First-principles data

formula & system & method & remark & result \\
\hline
Cl/1H-WS2 (one Cl atom, free-standing monolayer, one top-side V_S) & at the top of the permeation barrier & r2SCAN+rVV10 & bonds of the sheet break open & highest harmonic normal-mode frequency of the guest with all host atoms fixed 410 cm^-1; 2nd highest harmonic vibrational frequency of the guest (sheet fixed) 182 cm^-1; fixed-sheet ν̃_harm of the 3rd highest guest mode 145 cm^-1 \\
one H atom on free-standing monolayer 1H-MoS2 with O in place of one S of the upper face & at the top of the permeation barrier & r2SCAN+rVV10 & - & highest harmonic normal-mode frequency of the guest with all host atoms fixed 1659 cm^-1; 2nd highest harmonic vibrational frequency of the guest (sheet fixed) 911 cm^-1; harmonic wavenumber of the guest with the sheet held still, 3rd highest mode, negative if imaginary -330 cm^-1 \\
one Ne atom on free-standing graphene with a divacancy whose 4 rim atoms each carry one H & at the transition state for passing through & r2SCAN+rVV10 & - & highest harmonic normal-mode frequency of the guest with all host atoms fixed 433 cm^-1; 2nd highest harmonic vibrational frequency of the guest (sheet fixed) 386 cm^-1; magnitude of the imaginary frequency along the path for a fixed sheet 142 cm^-1 \\
one HF molecule on a suspended h-BN monolayer with an H-passivated 13-atom hole (three rings sharing one B), one H on each of its 9 rim atoms & at the top of the permeation barrier & r2SCAN+rVV10 & - & highest harmonic normal-mode frequency of the guest with all host atoms fixed 3742 cm^-1; 2nd highest harmonic vibrational frequency of the guest (sheet fixed) 618 cm^-1; fixed-sheet ν̃_harm of the 3rd highest guest mode 277 cm^-1; harmonic vibrational wavenumber ν̃ of the guest, 4th highest mode, host atoms frozen 103 cm^-1 \\